Calculated properties

With ωB97M-V/SMD//B3LYP-D4, we obtain for the second intermediate in the aqueous cleavage of the Si-O bond of SiF-O at a corner of the prism Si6O9, on the edge between its two triangles, whose other corners bear H (a cluster model of SiO2) by HF (3 further explicit waters, etchant at 1 mol/L, associative path; at this point: adduct) a Wiberg bond order (WBO) of the silicon–oxygen bond to the leaving group of 0.59, an intrinsic atomic orbital (IAO) charge on the Si center of 1.91 e and an IAO charge on the leaving O of -1.01 e.

Calculations on the first TS of Si-O cleavage (SiO2 cluster model SiF3-OSi(OH)3, etching species F⁻, aqueous) (1 further explicit water, etchant at 1 mol/L, associative path; at this point: Si-F forms) with ωB97M-V/SMD//B3LYP-D4 yield a Wiberg bond order (WBO) of the silicon–oxygen bond to the leaving group of 0.80, an intrinsic atomic orbital (IAO) charge on the Si center of 2.12 e, an IAO charge on the leaving O of -1.02 e and a Wiberg bond index of the forming Si–F bond of 0.07.

With ωB97M-V/SMD//B3LYP-D4, we obtain for the first transition state in the aqueous cleavage of the Si-O bond of Si(OH)2-O in the ring Si(OH)2O(SiH2O)4 (a cluster model of SiO2) by two HF (3 further explicit waters, etchant at 1 mol/L, its parts already together, associative path; at this point: Si-F forms and 2 H transfers) a Wiberg bond order (WBO) of the silicon–oxygen bond to the leaving group of 0.63, an intrinsic atomic orbital (IAO) charge on the Si center of 1.91 e, an IAO charge on the leaving O of -1.02 e and a Wiberg bond index of the forming Si–F bond of 0.23.

Calculations on the second transition state in the aqueous cleavage of the Si-O bond of Si(CF3)(OH)2-OSiH3 (a cluster model of a low-k film or a silane's monolayer) by water (helped by H3PO4) (3 further explicit waters, etchant at 1 mol/L, associative path; at this point: 2 H transfers) with ωB97M-V/SMD//B3LYP-D4 yield a Wiberg bond order (WBO) of the silicon–oxygen bond to the leaving group of 0.67, an intrinsic atomic orbital (IAO) charge on the Si center of 1.75 e and an IAO charge on the leaving O of -1.02 e.

With ωB97M-V/SMD//B3LYP-D4, we obtain for the first transition state in the aqueous cleavage of the Si-O bond of Si(C2H5)(CH3)2-OSiH3 (a cluster model of a silylated oxide or low-k film) by OH⁻ (3 further explicit waters, etchant at 1 mol/L, associative path; at this point: Si-O forms) a Wiberg bond order (WBO) of the silicon–oxygen bond to the leaving group of 0.58, an intrinsic atomic orbital (IAO) charge on the Si center of 1.52 e, an IAO charge on the leaving O of -1.03 e and a Wiberg bond index of the forming Si–O bond of 0.19.

With ωB97M-V/SMD//B3LYP-D4, we obtain for the intermediate in the aqueous cleavage of the Si-O bond of Si(C(CH3)3)(OH)2-OSiH3 (a cluster model of a low-k film or a silane's monolayer) by water (helped by H3PO4) (3 further explicit waters, etchant at 1 mol/L, associative path; at this point: adduct) a Wiberg bond order (WBO) of the silicon–oxygen bond to the leaving group of 0.38, an intrinsic atomic orbital (IAO) charge on the Si center of 1.74 e and an IAO charge on the leaving O of -0.83 e.

Calculations on the first transition state in the aqueous cleavage of the Si-O bond of SiF3-OSn(OH)3 (a cluster model of a silicate of Sn) by H3PO4 (3 further explicit waters, etchant at 1 mol/L, associative path; at this point: Si-O forms) with ωB97M-V/SMD//B3LYP-D4 yield a Wiberg bond order (WBO) of the silicon–oxygen bond to the leaving group of 0.87, an intrinsic atomic orbital (IAO) charge on the Si center of 2.05 e, an IAO charge on the leaving O of -1.03 e and a Wiberg bond index of the forming Si–O bond of 0.17.